Computed values

formula & space group & system & method & remark & result & expt. \\
\hline
RhPtGe & F$\bar{4}$3m, #216 & (110) slab, 4.1 Å thick film & r2SCAN+SOC & - & work function 5.11 eV & - \\
Ti3Nb3Ir2 & Pmm2 & - & PBEsol & - & density of states within about 0.4 eV of the Fermi level 0.874 states/eV per atom & - \\
Sn2GeTe3Se & Cm & - & r2SCAN & - & volume 30.5 Å³/atom & - \\
HfCu$_2$Ni & Pmn2$_1$, #31 & - & PET-OMat-S (machine-learned potential) & - & volume 13.7 Å³/atom & - \\
Cr3Si-type Mo$_3$Al & - & Al-site Cr, 1 in every 8 substituted & PBEsol & - & density of states within about 0.4 eV of the Fermi level 0.574 states/eV per atom; spin polarisation near the Fermi level 3.77 %; net spin moment of the cell 0.509 μB; largest spin moment on one atom 0.448 μB & - \\
NiAg$_8$In$_5$ & Pm, #6 & neutral vacancy on the In sublattice (site 5 of 5), 28 atoms per supercell & r2SCAN+rVV10 & - & density of states within about 0.4 eV of the Fermi level 0.342 states/eV per atom & - \\
Na$_3$TaS$_4$ & I$\bar{4}$2m, #121 & Ta-site Nb, 1 in every 5 substituted & DD-RSH-CAM & - & calculated widest gap near the Fermi level 5.061 eV; calculated gap between filled and empty levels 5.061 eV & - \\
CaYRh$_4$Sn$_2$ & P$\bar{6}$m2, #187 & (11$\bar{2}$0) slab, 8.9 Å thick film & PBEsol & - & density of states within about 0.2 eV of the Fermi level 0.730 states/eV per atom & - \\
cubic pyrochlore Ca$_2$Ta$_2$O$_7$ & - & Ta-site Pt, 1 in every 8 substituted & PBEsol & - & net spin moment of the cell 1 μB; largest spin moment on one atom 0.157 μB & - \\
Ti$_3$Cu$_4$Ge$_2$ & P$\bar{6}$2m, #189 & - & MACE-MPA-0 (machine-learned potential) & - & formation energy -0.34 eV/atom & - \\
β-Ga2Se3 & Cc & - & HSE06 & - & calculated widest gap near the Fermi level 2.140 eV; calculated gap between filled and empty levels 2.140 eV & band gap = 1.96 eV (β, 300 K, indirect, electroabsorption) \\
Hf$_2$NbGa & - & (110)-cut slab, around 7 angstroms thick, outermost gallium swapped out for aluminum & HSE06 & - & calculated band gap 0.00 eV & - \\
InAl3AsSb3 & Cm & (010) surface, 4.3 Å film & HSEsol & - & calculated band gap 2.08 eV & - \\
In$_5$Ga$_3$Se$_8$ & P3m1, #156 & In-site Si (site 5 of 5), 1 in every 15 substituted & r2SCAN+D3(BJ) & - & lattice constant a 3.904 Å; lattice constant c 33.11 Å; mean distance from the doped site to its 4 nearest neighbours 2.445 Å; change in volume per atom -1.017 % & - \\
V$_3$Ru & Fm$\bar{3}$m, #225 & - & r2SCAN & - & density of states within about 0.2 eV of the Fermi level 0.553 states/eV per atom; mean Fermi velocity 4.916 10⁵ m/s & - \\
BaSrZrTaO$_6$ & F$\bar{4}$3m, #216 & - & PBEsol & - & formation energy -3.17 eV/atom & - \\
TaW2S5Se & Cm & - & HSE06+D3(BJ) & - & density of states within about 0.4 eV of the Fermi level 0.286 states/eV per atom; shear modulus (Hill average) 54.73 GPa; Young's modulus (Hill average) 131.5 GPa; Poisson's ratio (Hill average) 0.201 & - \\
TiIrPdCu & F-43m & (110) surface, 8.5 Å film & PBEsol & - & surface energy 2.14 J/m2 & - \\
BaScP2O8 & P-3m1 & Se substituting for P, 1 in 6 & r2SCAN & doubtful & substitution energy 4.79 eV & - \\
Sn & - & (110)-cut slab, around 8 angstroms thick, outermost tin swapped out for germanium & PBEsol & doubtful & density of states within about 0.2 eV of the Fermi level 0.491 states/eV per atom & - \\
K$_3$Rb$_2$AuO$_2$Te & P$\bar{4}$m2, #115 & - & PBEsol & - & bulk modulus 23 GPa & - \\
K$_3$Cl$_2$I & P$\bar{3}$m1, #164 & (11$\bar{2}$0) slab, 6.9 Å thick film & HLE16 & - & ionization potential 6.15 eV & - \\
PbCd$_3$SSe$_3$ & Pmm2, #25 & - & PBEsol & - & electron effective mass 0.48 m_e & - \\
HfZrO & P3m1, #156 & - & SevenNet-0 (machine-learned potential) & - & formation energy -1.82 eV/atom & - \\
Cs$_2$MoOCl$_5$ & I4mm, #107 & - & MACE-MPA-0 (machine-learned potential) & - & lowest optical phonon at the zone centre (negative if imaginary) 21.04 cm⁻¹ & - \\
KSb & P2$_1$/c, #14 & K-site Sr (next to 2 K and 7 Sb), 1 in every 16 substituted & PET-OMat-S (machine-learned potential) & - & substitution energy -0.48 eV & - \\
GaMoO4F & P4/nmm & - & PBEsol & - & bulk modulus 102 GPa & - \\
Ta2VO6 & C2/m & (010) surface, 7.4 Å film & TM & - & magnetic moment 0.33 μB/atom & - \\
HgZnS2 & - & (100) film, about 10 Å thick (on the ordered crystal's own axes), with Se for the outermost S & HISS+SOC & - & electron affinity 3.98 eV & - \\
Heusler GdCu$_2$In & - & (110) slab, 9.3 Å thick film & PBEsol+SOC & - & surface energy 1.31 J/m2 & - \\
Ag2ClF2 & Fddd & (001) surface, 9.5 Å film & r2SCAN & - & density of states within about 0.2 eV of the Fermi level 0.609 states/eV per atom & - \\
HfAgZn & P$\bar{6}$2m, #189 & (10$\bar{1}$0) slab, 20.1 Å thick film & HSE06 & - & work function 4.13 eV & - \\